Compound  Symmetry  System  Theory  Remark  Result
NbMoS2Se2  Imm2  neutral Se vacancy (VSe) (next to 3 Mo), periodic cell with 24 atoms  DFT (LDA)  -  density of states within about 0.4 eV of the Fermi level 0.516 states/eV per atom
Ca3Ag2Ga  P4/mmm  La substitutional on Ca (LaCa) (next to 8 Ag), 16.7% La doping  DFT-r2SCAN  -  density of states within about 0.4 eV of the Fermi level 0.607 states/eV per atom
La2AuAl7  C222  Zn substitutional on Al (ZnAl) (site 5 of 5), 1 of 21 replaced  AM05  -  density of states within about 0.4 eV of the Fermi level 0.314 states/eV per atom
Zr2GaSeS3  C2/m  -  DFT-PBEsol  -  density of states within about 0.4 eV of the Fermi level 0.328 states/eV per atom; energy of mixing from Zr2GaSe4 and Zr2GaS4 in the P2/m structure 2.520 meV/atom
YPt3Ni2  P6/mmm  -  vdW-DF-C09  -  density of states within about 0.4 eV of the Fermi level 0.879 states/eV per atom
SnMoTe4  P-6m2  neutral native Sn interstitial (Sn_i), periodic cell with 24 atoms  r²SCAN+rVV10  -  density of states within about 0.4 eV of the Fermi level 0.337 states/eV per atom
Fe2Al3Si  Fd-3m  Tl substitutional on Al (TlAl), 1 of 12 replaced  DFT-r2SCAN  -  density of states within about 0.4 eV of the Fermi level 0.536 states/eV per atom
Cs2RbNbOF5  I4mm  Ta substitutional on Nb (TaNb), 1 of 4 replaced  MS-PBEl  doubtful: a missing or small moment may come from starting with too little spin, or none  density of states within about 0.4 eV of the Fermi level 0.280 states/eV per atom
TaCo6Al  P-6m2  -  DFT-PBEsol  -  density of states within about 0.4 eV of the Fermi level 1.271 states/eV per atom; spin polarisation near the Fermi level -41.61 %; largest spin moment on one atom 1.028 μB
MgLaPt4Al2  R-3m  Cd substitutional on Al (CdAl), 1 of 8 replaced  DFT-PBEsol  -  density of states within about 0.4 eV of the Fermi level 0.395 states/eV per atom
Nb9Bi2S16  C2/m  far pair  optB88-vdW  -  density of states within about 0.4 eV of the Fermi level 0.517 states/eV per atom
CaTcF6  Fm-3m  neutral Tc vacancy (VTc), periodic cell with 32 atoms  TPSS  doubtful: the average over energy may be far from the value at the Fermi level itself, and can even change the other way  density of states within about 0.4 eV of the Fermi level 1.365 states/eV per atom
La4SnSbSe2  P2/m  neutral Sn antisite on the Se site (SnSe) (site 2 of 2), periodic cell with 32 atoms  DFT-PBEsol  -  density of states within about 0.4 eV of the Fermi level 0.388 states/eV per atom
Ti2GeN  R-3m  -  TM  -  density of states within about 0.4 eV of the Fermi level 0.672 states/eV per atom
Mg6LaCu2  P4/mmm  Mn substitutional on Cu (MnCu), 12.5% Mn doping  DFT-r2SCAN  doubtful: the k-mesh, or the interpolation on it, may be too coarse  density of states within about 0.4 eV of the Fermi level 0.514 states/eV per atom; spin polarisation near the Fermi level -1.87 %
InSb  Cmcm  -  OFR2  -  density of states within about 0.4 eV of the Fermi level 0.405 states/eV per atom
MnRhP  P31m  Cu substitutional on Rh (CuRh), 1 of 9 replaced  DFT-PBEsol  -  density of states within about 0.4 eV of the Fermi level 0.473 states/eV per atom; spin polarisation near the Fermi level -47.26 %; net spin moment of the cell 26.4 μB; largest spin moment on one atom 3.070 μB
Nb14MoRh  P4/mmm  -  r²SCAN+SOC  -  density of states within about 0.4 eV of the Fermi level 1.022 states/eV per atom
HfNb3V2N6  P3m1  Pb substitutional on Hf (Pb_Hf), 1 of 4 replaced  HSE03  -  density of states within about 0.4 eV of the Fermi level 0.252 states/eV per atom
Ta3V4Sn  P4/mmm  -  HSEsol  -  density of states within about 0.4 eV of the Fermi level 0.814 states/eV per atom
CaRuBN  P4/nmm  -  DFT (LDA)  -  density of states within about 0.4 eV of the Fermi level 0.535 states/eV per atom
HfMo2CrN4  Pm  neutral Hf vacancy (site 2 of 2), 32-atom cell  DFT-PBEsol  -  density of states within about 0.4 eV of the Fermi level 0.477 states/eV per atom; spin polarisation near the Fermi level 3.81 %; net spin moment of the cell 0.417 μB; largest spin moment on one atom 1.892 μB
La3CdO4  Pm-3m  -  DFT-HSE06  -  density of states within about 0.4 eV of the Fermi level 0.294 states/eV per atom
Sc2Rh3Sn2  R3m  Si substituting for Sn (11-fold site), 1 in 8  WC  -  density of states within about 0.4 eV of the Fermi level 0.446 states/eV per atom